According to SevenNet-0 (machine-learned potential), tetragonal As₂In₄NSb [I4̄2m, #121] (at 0.5 gigapascals) has an average volume per atom of 27.3 Å^3/atom.

At the BEEF-vdW level, rhombohedral C₇Si₄Ti₃ [R3m, #160] (+2% biaxial strain parallel to (101̄0)) shows an average volume per atom of 12.0 Å^3/atom.